DFT results

beta-Ga2O3 in C2/m, interstitial O next to interstitial O, charge +2, on the O site with 3 Ga at 1.84 to 1.94 Å, atom: Ga with 4 O at 1.79 to 2.08 Å, 2.6 Å from the defect / DFT-r2SCAN / ground-state partial charge on gallium from Bader analysis: 1.90 e / defect-induced change in the Bader charge on gallium: -0.01 e